DFT results

Calculations on V diffusion along the (10-12)[1-210] symmetric tilt grain boundary in hcp Ru with DFT (PBEsol) (remark: the same calculation in r2SCAN missed its lab check; may depend on the cell's width) yield a V interstitial/interstitialcy migration energy, [10-1-1] direction of 2.12 eV.